First-principles data

DFT (PBEsol) predicts that Ta4Zr3W (P4/mmm) has an atomic volume of 19 Å^3/atom.